DFT results

We ran HSE06 + SOC on an In0.5Ga0.5As0.9375P0.0625/Ga0.5625Al0.4375As heterostructure grown on GaAs(001) and found that its CBO (Ga0.5625Al0.4375As relative to In0.5Ga0.5As0.9375P0.0625) is 0.695 eV, its VBO (In0.5Ga0.5As0.9375P0.0625 relative to Ga0.5625Al0.4375As) is 0.387 eV, its calculated bandgap of In0.5Ga0.5As0.9375P0.0625 is 0.833 eV and its calculated bandgap of Ga0.5625Al0.4375As is 1.92 eV. When Si0.5Ge0.5/Si0.625Ge0.375 on Si(001) is calculated with HSE06 + SOC, the CBO (Si0.625Ge0.375 relative to Si0.5Ge0.5) is -0.0540 eV, the VBO (Si0.5Ge0.5 relative to Si0.625Ge0.375) is 0.129 eV, the calculated bandgap of Si0.5Ge0.5 is 0.781 eV and the calculated bandgap of Si0.625Ge0.375 is 0.856 eV. When a GaSb0.625As0.375/Al0.8125Ga0.1875As0.8125Sb0.1875 heterostructure grown on InP(001) is calculated with HSE06 + SOC, the CBO (Al0.8125Ga0.1875As0.8125Sb0.1875 relative to GaSb0.625As0.375) is 0.196 eV, the VBO (GaSb0.625As0.375 relative to Al0.8125Ga0.1875As0.8125Sb0.1875) is 0.689 eV, the calculated bandgap of GaSb0.625As0.375 is 0.648 eV and the calculated bandgap of Al0.8125Ga0.1875As0.8125Sb0.1875 is 1.53 eV. We ran HSE06 + SOC on an In0.125Ga0.875As0.125Sb0.875/In0.1875Al0.5625Ga0.25Sb heterostructure grown on GaSb(001) and found that its CBO (In0.1875Al0.5625Ga0.25Sb relative to In0.125Ga0.875As0.125Sb0.875) is 0.627 eV, its VBO (In0.125Ga0.875As0.125Sb0.875 relative to In0.1875Al0.5625Ga0.25Sb) is 0.152 eV, its calculated bandgap of In0.125Ga0.875As0.125Sb0.875 is 0.404 eV and its calculated bandgap of In0.1875Al0.5625Ga0.25Sb is 1.18 eV. We ran HSE06 + SOC on an In0.125Ga0.875As0.125Sb0.875/AlSb0.8125As0.1875 heterostructure grown on GaSb(001) and found that its CBO (AlSb0.8125As0.1875 relative to In0.125Ga0.875As0.125Sb0.875) is 0.534 eV, its VBO (In0.125Ga0.875As0.125Sb0.875 relative to AlSb0.8125As0.1875) is 0.503 eV, its calculated bandgap of In0.125Ga0.875As0.125Sb0.875 is 0.404 eV and its calculated bandgap of AlSb0.8125As0.1875 is 1.44 eV. We ran HSE06 + SOC on an In0.5625Al0.125Ga0.3125As/In0.5Al0.5As0.9375P0.0625 heterostructure grown on InP(001) and found that its CBO (In0.5Al0.5As0.9375P0.0625 relative to In0.5625Al0.125Ga0.3125As) is 0.476 eV, its VBO (In0.5625Al0.125Ga0.3125As relative to In0.5Al0.5As0.9375P0.0625) is 0.224 eV, its calculated bandgap of In0.5625Al0.125Ga0.3125As is 0.771 eV and its calculated bandgap of In0.5Al0.5As0.9375P0.0625 is 1.47 eV. When an Al0.125Ga0.875As0.5625Sb0.4375/Al0.75In0.25As heterostructure grown on InP(001) is calculated with HSE06 + SOC, the CBO (Al0.75In0.25As relative to Al0.125Ga0.875As0.5625Sb0.4375) is 0.260 eV, the VBO (Al0.125Ga0.875As0.5625Sb0.4375 relative to Al0.75In0.25As) is 0.650 eV, the calculated bandgap of Al0.125Ga0.875As0.5625Sb0.4375 is 0.843 eV and the calculated bandgap of Al0.75In0.25As is 1.75 eV. We ran HSE06 + SOC on Hg0.6875Zn0.3125S0.0625Te0.9375/Hg0.375Cd0.625S0.25Te0.75 on CdTe(001) and found that its CBO (Hg0.375Cd0.625S0.25Te0.75 relative to Hg0.6875Zn0.3125S0.0625Te0.9375) is 0.140 eV, its VBO (Hg0.6875Zn0.3125S0.0625Te0.9375 relative to Hg0.375Cd0.625S0.25Te0.75) is 0.212 eV, its calculated bandgap of Hg0.6875Zn0.3125S0.0625Te0.9375 is 0.143 eV and its calculated bandgap of Hg0.375Cd0.625S0.25Te0.75 is 0.495 eV. We ran HSE06 + SOC on a GaSb0.9375As0.0625/Al0.5Ga0.5As0.25Sb0.75 heterostructure grown on AlAs0.375Sb0.625(001) and found that its CBO (Al0.5Ga0.5As0.25Sb0.75 relative to GaSb0.9375As0.0625) is 0.277 eV, its VBO (GaSb0.9375As0.0625 relative to Al0.5Ga0.5As0.25Sb0.75) is 0.367 eV, its calculated bandgap of GaSb0.9375As0.0625 is 0.638 eV and its calculated bandgap of Al0.5Ga0.5As0.25Sb0.75 is 1.28 eV. When a Ga0.4375In0.5625As/Al0.375In0.625P heterostructure grown on InP(001) is calculated with HSE06 + SOC, the CBO (Al0.375In0.625P relative to Ga0.4375In0.5625As) is 0.826 eV, the VBO (Ga0.4375In0.5625As relative to Al0.375In0.625P) is 0.510 eV, the calculated bandgap of Ga0.4375In0.5625As is 0.601 eV and the calculated bandgap of Al0.375In0.625P is 1.94 eV. We ran HSE06 + SOC on Zn0.5625Cd0.4375Se/Cd0.1875Mg0.8125S on Zn0.75Cd0.25Se(001) and found that its CBO (Cd0.1875Mg0.8125S relative to Zn0.5625Cd0.4375Se) is 0.709 eV, its VBO (Zn0.5625Cd0.4375Se relative to Cd0.1875Mg0.8125S) is 1.33 eV, its calculated bandgap of Zn0.5625Cd0.4375Se is 1.79 eV and its calculated bandgap of Cd0.1875Mg0.8125S is 3.82 eV. We ran a dielectric-dependent hybrid + SOC on a CaSnO3/PbSn0.75Zr0.25O3 heterostructure grown on NdScO3(001) (remark: this method failed a lab check: barrier for electrons) and found that its CBO (PbSn0.75Zr0.25O3 relative to CaSnO3) is -0.105 eV. We ran HSE06 + SOC on an In0.3125Ga0.6875As0.375Sb0.625/Ga0.3125Al0.6875Sb heterostructure grown on InAs(001) and found that its CBO (Ga0.3125Al0.6875Sb relative to In0.3125Ga0.6875As0.375Sb0.625) is 0.837 eV, its VBO (In0.3125Ga0.6875As0.375Sb0.625 relative to Ga0.3125Al0.6875Sb) is 0.153 eV, its calculated bandgap of In0.3125Ga0.6875As0.375Sb0.625 is 0.308 eV and its calculated bandgap of Ga0.3125Al0.6875Sb is 1.30 eV. We ran HSE06 + SOC on an InAs/Al0.6875In0.3125Sb heterostructure grown on GaSb(001) and found that its CBO (Al0.6875In0.3125Sb relative to InAs) is 1.40 eV, its VBO (InAs relative to Al0.6875In0.3125Sb) is -0.438 eV, its calculated bandgap of InAs is 0.263 eV and its calculated bandgap of Al0.6875In0.3125Sb is 1.22 eV. When a Si/Ge0.3125Si0.6875 heterostructure grown on Si0.75Ge0.25(001) is calculated with HSE06 + SOC, the CBO (Ge0.3125Si0.6875 relative to Si) is 0.252 eV, the VBO (Si relative to Ge0.3125Si0.6875) is -0.204 eV, the calculated bandgap of Si is 0.961 eV and the calculated bandgap of Ge0.3125Si0.6875 is 1.01 eV. When Al0.0625Ga0.9375As/In0.4375Ga0.5625As0.3125P0.6875 on GaAs(001) is calculated with HSE06 + SOC, the CBO (In0.4375Ga0.5625As0.3125P0.6875 relative to Al0.0625Ga0.9375As) is -0.00308 eV, the VBO (Al0.0625Ga0.9375As relative to In0.4375Ga0.5625As0.3125P0.6875) is 0.195 eV, the calculated bandgap of Al0.0625Ga0.9375As is 1.37 eV and the calculated bandgap of In0.4375Ga0.5625As0.3125P0.6875 is 1.57 eV. We ran HSE06 + SOC on a GaAs0.0625P0.3125Sb0.625/AlP heterostructure grown on In0.019Ga0.981As(110) and found that its CBO (AlP relative to GaAs0.0625P0.3125Sb0.625) is -0.158 eV, its VBO (GaAs0.0625P0.3125Sb0.625 relative to AlP) is 1.57 eV, its calculated bandgap of GaAs0.0625P0.3125Sb0.625 is 0.625 eV and its calculated bandgap of AlP is 2.04 eV. We ran a dielectric-dependent hybrid + SOC on a β-Ga1.75In0.25O3/β-In0.5Al0.5GaO3 heterostructure grown on β-Ga1.75In0.25O3(−201) and found that its CBO (β-In0.5Al0.5GaO3 relative to β-Ga1.75In0.25O3) is 0.207 eV, its calculated bandgap of β-Ga1.75In0.25O3 is 4.76 eV and its calculated bandgap of β-In0.5Al0.5GaO3 is 4.73 eV. We ran HSE06 + SOC on a Ge/In0.1875Al0.8125As0.4375P0.5625 heterostructure grown on GaAs(110) (remark: this method failed a lab check: barrier for electrons) and found that its CBO (In0.1875Al0.8125As0.4375P0.5625 relative to Ge) is -0.00204 eV. We ran HSE06 + SOC on an In0.25Ga0.75As0.75Sb0.25/GaSb0.5625As0.4375 heterostructure grown on InP(001) and found that its CBO (GaSb0.5625As0.4375 relative to In0.25Ga0.75As0.75Sb0.25) is 0.326 eV, its VBO (In0.25Ga0.75As0.75Sb0.25 relative to GaSb0.5625As0.4375) is -0.168 eV, its calculated bandgap of In0.25Ga0.75As0.75Sb0.25 is 0.534 eV and its calculated bandgap of GaSb0.5625As0.4375 is 0.693 eV. When an InAs/GaSb0.6875As0.3125 heterostructure grown on InP(001) is calculated with HSE06 + SOC, the CBO (GaSb0.6875As0.3125 relative to InAs) is 0.753 eV, the VBO (InAs relative to GaSb0.6875As0.3125) is -0.419 eV, the calculated bandgap of InAs is 0.319 eV and the calculated bandgap of GaSb0.6875As0.3125 is 0.652 eV. When a GaP0.3125As0.6875/ZnSe heterostructure grown on Ge(110) is calculated with HSE06 + SOC (remark: this method failed a lab check: barrier for electrons), the CBO (ZnSe relative to GaP0.3125As0.6875) is -0.0368 eV. When a Ga0.4375In0.5625As/In0.5Al0.1875Ga0.3125As heterostructure grown on InP(001) is calculated with HSE06 + SOC, the CBO (In0.5Al0.1875Ga0.3125As relative to Ga0.4375In0.5625As) is 0.219 eV, the VBO (Ga0.4375In0.5625As relative to In0.5Al0.1875Ga0.3125As) is 0.110 eV, the calculated bandgap of Ga0.4375In0.5625As is 0.601 eV and the calculated bandgap of In0.5Al0.1875Ga0.3125As is 0.931 eV. We ran HSE06 + SOC on a GaSb/In0.625Al0.125Ga0.25As heterostructure grown on GaSb(110) and found that its CBO (In0.625Al0.125Ga0.25As relative to GaSb) is -0.909 eV, its VBO (GaSb relative to In0.625Al0.125Ga0.25As) is 0.546 eV, its calculated bandgap of GaSb is 0.593 eV and its calculated bandgap of In0.625Al0.125Ga0.25As is 0.230 eV. We ran a dielectric-dependent hybrid + SOC on a NaNbO3/NaSbO3 heterostructure grown on CaTiO3(001) (remark: this method failed a lab check: barrier for electrons) and found that its CBO (NaSbO3 relative to NaNbO3) is -0.428 eV. We ran HSE06 + SOC on a GaSb0.75As0.25/Al0.9375In0.0625As heterostructure grown on InP(001) and found that its CBO (Al0.9375In0.0625As relative to GaSb0.75As0.25) is -0.00127 eV, its VBO (GaSb0.75As0.25 relative to Al0.9375In0.0625As) is 1.03 eV, its calculated bandgap of GaSb0.75As0.25 is 0.634 eV and its calculated bandgap of Al0.9375In0.0625As is 1.66 eV. When an In0.3125Ga0.6875As0.75Sb0.25/In0.0625Al0.5Ga0.4375As0.375Sb0.625 heterostructure grown on InP(001) is calculated with HSE06 + SOC, the CBO (In0.0625Al0.5Ga0.4375As0.375Sb0.625 relative to In0.3125Ga0.6875As0.75Sb0.25) is 0.838 eV, the VBO (In0.3125Ga0.6875As0.75Sb0.25 relative to In0.0625Al0.5Ga0.4375As0.375Sb0.625) is -0.0415 eV, the calculated bandgap of In0.3125Ga0.6875As0.75Sb0.25 is 0.495 eV and the calculated bandgap of In0.0625Al0.5Ga0.4375As0.375Sb0.625 is 1.29 eV. When a Ga0.1875In0.8125As/Ga0.3125In0.6875As heterostructure grown on InP(001) is calculated with HSE06 + SOC, the CBO (Ga0.3125In0.6875As relative to Ga0.1875In0.8125As) is 0.0203 eV, the VBO (Ga0.1875In0.8125As relative to Ga0.3125In0.6875As) is 0.0357 eV, the calculated bandgap of Ga0.1875In0.8125As is 0.421 eV and the calculated bandgap of Ga0.3125In0.6875As is 0.477 eV. We ran HSE06 + SOC on a Cd0.8125Zn0.1875Se/Mg0.4375Cd0.5625Se heterostructure grown on Zn0.125Cd0.875Se(001) and found that its CBO (Mg0.4375Cd0.5625Se relative to Cd0.8125Zn0.1875Se) is 0.423 eV, its VBO (Cd0.8125Zn0.1875Se relative to Mg0.4375Cd0.5625Se) is 0.305 eV, its calculated bandgap of Cd0.8125Zn0.1875Se is 1.48 eV and its calculated bandgap of Mg0.4375Cd0.5625Se is 2.21 eV. When a Ge0.65625Si0.34375/Ge0.09375Si0.90625 heterostructure grown on Si0.625Ge0.375(001) is calculated with HSE06 + SOC, the CBO (Ge0.09375Si0.90625 relative to Ge0.65625Si0.34375) is -0.399 eV, the VBO (Ge0.65625Si0.34375 relative to Ge0.09375Si0.90625) is 0.451 eV, the calculated bandgap of Ge0.65625Si0.34375 is 0.851 eV and the calculated bandgap of Ge0.09375Si0.90625 is 0.902 eV. When an In0.3125Ga0.6875As0.125Sb0.875/AlSb0.625As0.375 heterostructure grown on GaSb(001) is calculated with HSE06 + SOC, the CBO (AlSb0.625As0.375 relative to In0.3125Ga0.6875As0.125Sb0.875) is 0.451 eV, the VBO (In0.3125Ga0.6875As0.125Sb0.875 relative to AlSb0.625As0.375) is 0.542 eV, the calculated bandgap of In0.3125Ga0.6875As0.125Sb0.875 is 0.333 eV and the calculated bandgap of AlSb0.625As0.375 is 1.33 eV. When an InSb0.0625As0.9375/In0.5Al0.5As0.875Sb0.125 heterostructure grown on InAs(001) is calculated with HSE06 + SOC, the CBO (In0.5Al0.5As0.875Sb0.125 relative to InSb0.0625As0.9375) is 0.597 eV, the VBO (InSb0.0625As0.9375 relative to In0.5Al0.5As0.875Sb0.125) is 0.104 eV, the calculated bandgap of InSb0.0625As0.9375 is 0.212 eV and the calculated bandgap of In0.5Al0.5As0.875Sb0.125 is 0.913 eV.